## La₆NiTe₂ (P6̄2m)
r2SCAN+rVV10 results
plasma energy ħω_p: 1.97 eV
root mean square (RMS) electron velocity on the Fermi surface: 2.13 ×10⁵ m/s
electrical resistivity times electron MFP: 29.7 ×10⁻¹⁶ Ω m²
plasma frequency along the direction where it is lowest: 1.61 eV
ħω_p (max): 2.54 eV
resistivity–mean free path product along the best axis: 20.5 ×10⁻¹⁶ Ω m²

## Y4GeAs2Se (P2/m)
r2SCAN results
plasma energy ħω_p: 1.96 eV
root mean square (RMS) electron velocity on the Fermi surface: 5.55 ×10⁵ m/s
electrical resistivity times electron MFP: 75.1 ×10⁻¹⁶ Ω m²
plasma frequency along the direction where it is lowest: 1.73 eV
ħω_p (max): 2.11 eV
resistivity–mean free path product along the best axis: 65.7 ×10⁻¹⁶ Ω m²

## Y3IrGa3 (C2/m)
r2SCAN results
plasma energy ħω_p: 2.33 eV
root mean square (RMS) electron velocity on the Fermi surface: 3.49 ×10⁵ m/s
electrical resistivity times electron MFP: 32.8 ×10⁻¹⁶ Ω m²
plasma frequency along the direction where it is lowest: 1.67 eV
ħω_p (max): 3.04 eV
resistivity–mean free path product along the best axis: 19.9 ×10⁻¹⁶ Ω m²

## Y₄SiPTe₂ (P2/m)
r2SCAN+rVV10 results
plasma energy ħω_p: 3.41 eV
root mean square (RMS) electron velocity on the Fermi surface: 6.44 ×10⁵ m/s
electrical resistivity times electron MFP: 28.2 ×10⁻¹⁶ Ω m²
plasma frequency along the direction where it is lowest: 2.83 eV
ħω_p (max): 3.70 eV
resistivity–mean free path product along the best axis: 24.6 ×10⁻¹⁶ Ω m²

## Mo₉Se₁₁ (P6₃/m)
r2SCAN results
plasma energy ħω_p: 0.75 eV
root mean square (RMS) electron velocity on the Fermi surface: 1.10 ×10⁵ m/s
electrical resistivity times electron MFP: 109 ×10⁻¹⁶ Ω m²
plasma frequency along the direction where it is lowest: 0.56 eV
ħω_p (max): 0.83 eV
resistivity–mean free path product along the best axis: 92.6 ×10⁻¹⁶ Ω m²

## Ag4Au3In (C2/m)
r2SCAN results
plasma energy ħω_p: 7.52 eV
root mean square (RMS) electron velocity on the Fermi surface: 12.0 ×10⁵ m/s
electrical resistivity times electron MFP: 10.8 ×10⁻¹⁶ Ω m²
plasma frequency along the direction where it is lowest: 7.03 eV
ħω_p (max): 7.79 eV
resistivity–mean free path product along the best axis: 9.74 ×10⁻¹⁶ Ω m²

## AgZn₇Al₁₂ (R3̄)
r2SCAN results
plasma energy ħω_p: 6.95 eV
root mean square (RMS) electron velocity on the Fermi surface: 9.01 ×10⁵ m/s
electrical resistivity times electron MFP: 9.83 ×10⁻¹⁶ Ω m²
plasma frequency along the direction where it is lowest: 6.37 eV
ħω_p (max): 7.23 eV
resistivity–mean free path product along the best axis: 9.32 ×10⁻¹⁶ Ω m²

## Y₄InN₃ (P6₃/mmc)
r2SCAN results
plasma energy ħω_p: 3.62 eV
root mean square (RMS) electron velocity on the Fermi surface: 6.30 ×10⁵ m/s
electrical resistivity times electron MFP: 24.1 ×10⁻¹⁶ Ω m²
plasma frequency along the direction where it is lowest: 0.88 eV
ħω_p (max): 4.40 eV
resistivity–mean free path product along the best axis: 16.5 ×10⁻¹⁶ Ω m²

## BaEuZnTe₃ (Cmcm)
r2SCAN+rVV10 results
plasma energy ħω_p: 0.36 eV
root mean square (RMS) electron velocity on the Fermi surface: 1.70 ×10⁵ m/s
plasma frequency along the direction where it is lowest: 0.26 eV
ħω_p (max): 0.49 eV
resistivity–mean free path product along the best axis: 585 ×10⁻¹⁶ Ω m²
degree of spin polarization of the current: 87 %

## CrRhIr (I4mm)
r2SCAN results
plasma energy ħω_p: 5.05 eV
root mean square (RMS) electron velocity on the Fermi surface: 4.04 ×10⁵ m/s
electrical resistivity times electron MFP: 8.65 ×10⁻¹⁶ Ω m²
plasma frequency along the direction where it is lowest: 3.35 eV
ħω_p (max): 5.72 eV
resistivity–mean free path product along the best axis: 7.01 ×10⁻¹⁶ Ω m²

## Y₅RhS₄ (I4/mmm)
r2SCAN results
plasma energy ħω_p: 3.83 eV
root mean square (RMS) electron velocity on the Fermi surface: 5.08 ×10⁵ m/s
electrical resistivity times electron MFP: 19.0 ×10⁻¹⁶ Ω m²
plasma frequency along the direction where it is lowest: 2.63 eV
ħω_p (max): 4.31 eV
resistivity–mean free path product along the best axis: 15.1 ×10⁻¹⁶ Ω m²

## Sr₂Pd₄AuSn₃ (P4̄m2)
r2SCAN results
plasma energy ħω_p: 4.88 eV
root mean square (RMS) electron velocity on the Fermi surface: 6.77 ×10⁵ m/s
electrical resistivity times electron MFP: 14.3 ×10⁻¹⁶ Ω m²
plasma frequency along the direction where it is lowest: 3.57 eV
ħω_p (max): 5.42 eV
resistivity–mean free path product along the best axis: 11.5 ×10⁻¹⁶ Ω m²